Simulation summary

Calculations on gaseous MgCp(OMe) with PBE0-D3(BJ) yield a Mg-C distance (centre to ligand) of 2.302 Å, a Mg-O distance (centre to ligand) of 1.764 Å, an intrinsic atomic orbital charge on the central Mg of 1.77 e and a Bader charge on the central Mg of 1.73 e.

With HSE06 on r²SCAN geometries, we obtain for an O atom (bonded to 4 In; 3.61 Å from the defect) at an O vacancy (charge 0; the missing O was bonded to 2 In and 1 Ga; nearest metals Ga at 1.7 Å, In at 1.9 Å, In at 2.0 Å, Ga at 3.7 Å and In at 3.7 Å) in a-In-Ga-O (cation ratio In:Ga = 1:1) (remark: such values missed their lab check; a learned potential made the glass; the structure isn't a minimum in HSE06) a quadrupole coupling C_Q of ¹⁷O of -3.44 MHz.

With optB88-vdW//rev-vdW-DF2, we obtain for the elementary step CCO* + * → CO* + C* on W(110) (remark: the same calculation in rev-vdW-DF2 missed its lab check) an activation barrier from the adsorbed reactant of 0.77 eV.

With DFT-PBEsol, we obtain for tetragonal (P42/nmc) HfO2 with Ti on 12.5% of the cation sites (clamped to the polar phase's (111) plane at 0% biaxial strain, in its own lowest orientation, one quasi-random Hf28Ti4O64 cell) (remark: not checked against measurements; the tetragonal cell is distorted, and is tetragonal only on average) a shortest edge of the pseudocubic cell of 5.027 Å, a middle edge of the pseudocubic cell of 5.056 Å and a longest edge of the pseudocubic cell of 5.209 Å.

Calculations on the gas-phase dissociative ionization e⁻ + HfCl3(OAc) → HfCl3 + OAc⁺ (rearranged) + 2 e⁻ with B2GP-PLYP-D3(BJ)//ωB97X-D3(BJ) (remark: not checked against measurements) yield a thermochemical threshold energy at 0 K of 13.37 eV.

With rev-vdW-DF2, we obtain for substitutional Ge at the Co site 3.8 Å below the Si-terminated CoSi2(111) surface a height of Ge above the clean surface's top atoms of -3.62 Å, a displacement of Ge from the lattice site of 0.15 Å, a distance from Ge to the nearest Si of 2.51 Å, a Bader charge of Ge of -0.76 e and a largest displacement of a host atom of 0.43 Å.

With LAK on r²SCAN geometries, we obtain for an O atom (neighbours Ga at 1.90 Å (which has 5 O), Ga at 1.91 Å (4 O), Ga at 1.92 Å (4 O); 2.31 Å from the defect) at interstitial H (charge 0; as H on metal; nearest metals Ga at 2.0 Å, Ga at 2.4 Å, Ga at 2.9 Å, Ga at 3.0 Å and Ga at 3.0 Å) in a-Ga-Zn-O (cation ratio Ga:Zn = 5:1) (remark: a learned potential made the glass; this form is never the stable one in HSE06) a net s spin on the atom (in its PAW sphere) of 0.008 electrons and a net p spin on the atom (in its PAW sphere) of 0.071 electrons.

With ωB97M-V//r²SCAN+rVV10, we obtain for the reaction O-SiH(NMe2)2* + H2O → O-SiH(NMe2)(OH)* + HNMe2 (co-reactant's ligand exchange; following O-H* + SiH(NMe2)3 → O-SiH(NMe2)2* + HNMe2; the grafted Si is bonded to one O of the surface) on amorphous SiO2 with 4.1 OH/nm² (surface cell area 1.45 nm²) (remark: not checked against measurements; one patch of a glass that a learned potential made; the by-product is still bonded) a reaction energy (from the separated reactants to the adsorbed products, before desorption) of -0.44 eV and a desorption energy of the gaseous product of 0.18 eV.

Calculations on a free-standing 1.99 nm diameter [110] nanowire of copper (Fm-3m, #225) (periodic cell containing 69 atoms) with RPBE on rescaled r²SCAN geometries yield a density of states at the Fermi level of 0.364 states/(eV atom).

Calculations on chromium substituting for carbon (Cr_C) in β-carborundum with DFT (r2SCAN) yield a distance from the Cr atom to its nearest neighbour, Si (charge 0) of 2.14 Å and a displacement of the Cr atom from the lattice site (charge 0) of 1.16 Å.

With optB86b-vdW on r²SCAN geometries, we obtain for vacancy-mediated molybdenum diffusion in titanium disilicide (Fddd, #70) (substitutional on the Ti site, paired with a Ti vacancy, a < b < c setting, chemical potentials limited by the elemental phases or spontaneous vacancy formation, competing compounds neglected) (remark: the same calculation in r2SCAN missed its lab check; diffusion in real samples may be far faster) an activation energy of diffusion with equilibrium vacancies (Ti-rich) of 8.81 eV and an activation energy of diffusion with equilibrium vacancies (Si-rich) of 7.16 eV.

Calculations on the model's 10 Si atoms bonded to two O and two Si in the Si in a stack of HfO2/SiO2 on a (001)-oriented silicon substrate with PBEsol on HSE06 geometries (remark: atoms' shifts narrowly missed their lab check; one small model of the interface; the frozen core made Si's shifts 12% too large in test molecules) yield a mean initial-state Si 2p binding-energy shift (relative to the mean line inside the Si) of 0.92 eV, a lowest initial-state Si 2p binding-energy shift (relative to the mean line inside the Si) of 0.68 eV and a highest initial-state Si 2p binding-energy shift (relative to the mean line inside the Si) of 1.19 eV.